DFT results

Within r²SCAN+rVV10, Cs6SI2Cl2 in C2/m is found to have an energy above the convex hull of 81 meV atom⁻¹, an atomization energy per atom of 2.98 eV atom⁻¹, a crystal density of 3.30 g/cm³ and an energy of formation including the spin-orbit interaction of -1.770 eV atom⁻¹. Bi2Ca2Mg in Cmc2_1, #36 was studied in r²SCAN shifted to the HSE06 gap+SOC, where its index of refraction along a at a wavelength of 589 nm equals 4.30, its refractive index nb at 589 nm equals 4.28 and its refractive index nc at 589 nm equals 4.28. AgCr2KO7 in Pnma, #62 was studied in r2SCAN, where its energy separation between the two highest valence bands equals 0.00 eV. K3NpRh3S8 in R-3m, #166 was studied in r²SCAN shifted to the HSE06 gap, where its refractive index n (λ → ∞) equals 2.66, its high-frequency dielectric constant ε∞ equals 7.07, its index of refraction n for 589 nm light equals 2.97, its Δn(λ → ∞) equals 0.402, its Δn at 589 nm equals 0.612 and its E_onset (direct absorption, α = 1/μm) equals 2.27 eV. Within r2SCAN, zirconium selenite in P2_1/c, #14 is found to have a conduction-band density-of-states effective mass of 1.7 mₑ, a conduction band effective density of states Nc at room temperature of 5.4e+19 cm⁻³, an energy difference between the first and second conduction bands of 0.00 eV, a hole effective mass of 2.6 mₑ, a density-of-states mass md* for holes of 3.9 mₑ and a VB effective density of states at room temperature of 1.9e+20 cm⁻³. Within r²SCAN+U+rVV10, Br12Mo2W in P-31m, #162 is found to have a n(W 5d) per atom summed over filled states of 4.3, a n(Mo 4d) per atom summed over filled states of 4.6, an occupied Mo 4d band center relative to the valence band maximum of -2.54 eV, a n(Br 4p) per atom summed over filled states of 5.3 and an occupied Br 4p band center relative to the valence band maximum of -1.93 eV. Within r2SCAN, CuNb2Zn in P4/mmm, #123 is found to have an interband part of Im ε(ω) at a photon energy of 0.5 eV of 74, an interband part of Im ε(ω) at a photon energy of 0.75 eV of 40, an interband part of Im ε(ω) at a photon energy of 1 eV of 23, an interband part of Im ε(ω) at a photon energy of 1.25 eV of 17, an interband part of Im ε(ω) at a photon energy of 1.5 eV of 15 and an interband part of Im ε(ω) at a photon energy of 2 eV of 18. Within r2SCAN, C15 Mg2Th is found to have a mean net atomic charge of Th from Bader analysis of -0.33 e. Within r²SCAN+U+rVV10, Br6InK2Ti in P-1, #2 is found to have a ΔEf of -1.49 eV atom⁻¹. Within r2SCAN, Ge8La3Sr in P-4m2, #115 is found to have a mean Sr Bader volume of 19.6 Å3, a mean La Bader volume of 23.9 Å3 and a mean Ge Bader volume of 25.2 Å3. Within r2SCAN, the 121Sb Mössbauer spectrum of Ni5Sb3Sr in Cmcm, #63 is found to have an average isomer shift relative to InSb of 2.20 mm/s. CaLa2Zn2 in Cmcm, #63 was studied in r2SCAN, where its volume-normalised absorption cross-section of a small spherical particle in water over 400–700 nm equals 22 μm²/μm³ and its volume-normalised absorption cross-section of a small spherical particle in water over 700–1350 nm equals 4.6 μm²/μm³. Within HSE06, Ag3F10Fr4 in I4/mmm, #139 is found to have a theoretical band gap Eg of 0.00 eV. Within r2SCAN, Ag2F12Hf3O in R-3m, #166 is found to have an energy separation between the two highest valence bands of 0.00 eV. Ir8SrY3 in R3m, #160 was studied in r2SCAN, where its strontium electric field gradient (Vzz) equals -0.20 ×10²¹ V/m², its ηQ(Sr) equals 0.00, its Sr quadrupolar coupling magnitude equals 1.50 MHz and its highest Sr NQR frequency equals 0.250 MHz. Within r2SCAN, CaGe3Pd4Sr2 in P-4m2, #115 is found to have a V/N of 21.1 Å^3/atom.